DFT results

InAlO3 (#194), (10-10) face, top layer AlO2, then In2O2, from the bulk band edges / DFT (r2SCAN) / E_vac − E_CBM 3.20 eV
wurtzite cadmium selenide, substitutional In impurity at the Cd site / r2SCAN+rVV10 with HSE06 band edges / (+1/0) thermodynamic transition level above the valence band edge 1.57 eV / (+1/0) thermodynamic transition level below the conduction band edge 0.02 eV
LaTa3O9 (#62), (001) face, top layer 2 Ta, then O / DFT (r2SCAN) / surface energy per unit area 1.51 J/m^2
tantalum pentoxide (#59), (010) face, top layer O, then TaO, from the bulk band edges / DFT (r2SCAN) / E_vac − E_VBM 7.19 eV